DFT results

crystal & symmetry & case & theory & result \\
\hline
ZrTi₃O₈ & Cm, no. 8 & ε_biax = +0.8% in the (100) plane & PET-OMat-S (machine-learned potential) & energy relative to the unstrained cell 1.229 meV/atom; mean in-plane stress, positive in tension 1.862 GPa \\
YSc2InN4 & I-4m2 & +2% biaxial strain in the (001) plane & PBE & energy relative to the unstrained cell 9.516 meV/atom; mean in-plane stress, positive in tension 5.848 GPa \\
delafossite LuAgO2 & R-3m & +0.5% uniaxial strain along [11-20] & PBEsol & energy relative to the unstrained cell 0.128 meV/atom; uniaxial stress, positive in tension 0.738 GPa \\
MnFeNi₆ & P4/mmm, no. 123 & ε_biax = -1.2% in the (001) plane & MEAM (force field) & energy relative to the unstrained cell 2.593 meV/atom; mean in-plane stress, positive in tension -3.131 GPa \\
rock-salt PbSe & - & [111] axis strained uniaxially by -2% & GFN1-xTB (tight binding) & energy relative to the unstrained cell 1.578 meV/atom; uniaxial stress, positive in tension -0.927 GPa \\
InGa2AlO6 & R3 & +1% uniaxial strain along [0001] & PBE & energy relative to the unstrained cell 0.587 meV/atom; uniaxial stress, positive in tension 2.368 GPa \\
SnSi4C5 & I-4m2 & +3.6% shear strain between [100] and [001] & PBE & energy relative to the unstrained cell 8.797 meV/atom; shear stress 6.782 GPa \\
IrCo₃Si₄ & R3, no. 146 & [0001]–[11̄00] shear strain: +3% & GFN1-xTB (tight binding) & energy relative to the unstrained cell 2.359 meV/atom; shear stress 2.051 GPa \\
Ag₂TaNbO₆ & R3, no. 146 & ε_biax = +2% in the (112̄0) plane & PET-OMAD-S+D3(BJ) (machine-learned potential) & energy relative to the unstrained cell 6.369 meV/atom; mean in-plane stress, positive in tension 4.372 GPa \\
SiSn & Imm2 & -1.2% biaxial strain in the (001) plane & LDA & energy relative to the unstrained cell 2.736 meV/atom; mean in-plane stress, positive in tension -1.440 GPa \\
WMoGeSi₃ & Amm2, no. 38 & [010] axis strained uniaxially by -0.75% & CHGNet 0.3.0 (machine-learned potential) & energy relative to the unstrained cell 0.278 meV/atom; uniaxial stress, positive in tension -0.687 GPa \\
ZrSeTe & - & isolated sheet, in-plane ε_xx = ε_yy = -1% & PET-OMAD-S (machine-learned potential) & energy relative to the unstrained cell 1.458 meV/atom; mean in-plane stress, positive in tension -0.578 N/m \\
TiSi₂O₆ & C2, no. 5 & ε_biax = +0.75% in the (001) plane & PBE & energy relative to the unstrained cell 0.373 meV/atom; mean in-plane stress, positive in tension 0.510 GPa \\
HfZr2TiO8 & C222 & +2.4% biaxial strain in the (001) plane & PW91 & energy relative to the unstrained cell 8.621 meV/atom; mean in-plane stress, positive in tension 4.140 GPa \\
InGaAlN₃ & P3m1, no. 156 & ε_biax = -1.5% in the (0001) plane & PBE & energy relative to the unstrained cell 6.692 meV/atom; mean in-plane stress, positive in tension -5.273 GPa \\
3C-SiC & F4̄3m, no. 216 & [001] axis strained uniaxially by +2% & PBEsol & energy relative to the unstrained cell 4.199 meV/atom; uniaxial stress, positive in tension 6.503 GPa \\
InGa₃N₃As & P3m1, no. 156 & [0001] axis strained uniaxially by +2.4% & GFN1-xTB (tight binding) & energy relative to the unstrained cell 3.367 meV/atom; uniaxial stress, positive in tension 2.758 GPa \\
Bi₂Te₃ & - & isolated sheet, in-plane ε_xx = ε_yy = +2.25% & r2SCAN & energy relative to the unstrained cell 7.613 meV/atom; mean in-plane stress, positive in tension 1.543 N/m \\
MgZnO₂ & Pmn2₁, no. 31 & [001] axis strained uniaxially by -0.8% & PBE & energy relative to the unstrained cell 0.284 meV/atom; uniaxial stress, positive in tension -0.925 GPa \\
MgMnGe & P4/nmm, no. 129 & -2.25% axial strain along [001] at fixed cross-section & PET-OMat-S (machine-learned potential) & energy relative to the unstrained cell 3.798 meV/atom; uniaxial stress, positive in tension -3.473 GPa \\
CsSbP₂O₈ & P3̄, no. 147 & [0001] axis strained uniaxially by -0.8% & MACE-MPA-0 (machine-learned potential) & energy relative to the unstrained cell 0.142 meV/atom; uniaxial stress, positive in tension -0.348 GPa \\
YScIn₂N₄ & Pm, no. 6 & ε_biax = +3% in the (001) plane & PET-OMAD-S (machine-learned potential) & energy relative to the unstrained cell 25.20 meV/atom; mean in-plane stress, positive in tension 10.25 GPa \\
Nb₂AsP & Pc, no. 7 & [010] axis strained uniaxially by +0.5% & PBE & energy relative to the unstrained cell 0.390 meV/atom; uniaxial stress, positive in tension 1.611 GPa \\
HfNb₂TiO₈ & Pm, no. 6 & [100] axis strained uniaxially by +2.4% & SevenNet-0 (machine-learned potential) & energy relative to the unstrained cell 2.404 meV/atom; uniaxial stress, positive in tension 2.860 GPa \\
Sc₂Ge₂Te₅ & P3̄m1, no. 164 & +1% axial strain along [11̄00] at fixed cross-section & rev-vdW-DF2 & energy relative to the unstrained cell 0.627 meV/atom; uniaxial stress, positive in tension 0.754 GPa \\
BaSrZr₂O₆ & Amm2, no. 38 & ε_biax = -1.5% in the (100) plane & MACE-MPA-0 (machine-learned potential) & energy relative to the unstrained cell 6.997 meV/atom; mean in-plane stress, positive in tension -5.134 GPa \\
BiRuFe₂O₆ & R3, no. 146 & ε_biax = +1% in the (0001) plane & MACE-MPA-0 (machine-learned potential) & energy relative to the unstrained cell 1.270 meV/atom; mean in-plane stress, positive in tension 1.666 GPa \\
Hf₄Al₂CN & P3̄m1, no. 164 & ε_biax = +1.5% in the (0001) plane & PET-MAD-S 1.6 (machine-learned potential) & energy relative to the unstrained cell 6.782 meV/atom; mean in-plane stress, positive in tension 4.421 GPa \\
TiN & - & ε_biax = +1.5% in the (001) plane, all other strains zero & PET-OMat-S (machine-learned potential) & energy relative to the unstrained cell 8.862 meV/atom; mean in-plane stress, positive in tension 9.358 GPa \\
CoPd₂Ni₃ & C2, no. 5 & [001] axis strained uniaxially by -1% & MACE-MPA-0 (machine-learned potential) & energy relative to the unstrained cell 0.676 meV/atom; uniaxial stress, positive in tension -1.679 GPa \\
wurtzite CdSe & - & [112̄0]–[11̄00] shear strain: +1.5% & LDA & energy relative to the unstrained cell 0.294 meV/atom; shear stress 0.232 GPa \\
Ge2As2Te5 & P-3m1 & +1.6% biaxial strain in the (0001) plane, other dimensions held & rev-vdW-DF2 & energy relative to the unstrained cell 4.842 meV/atom; mean in-plane stress, positive in tension 1.728 GPa \\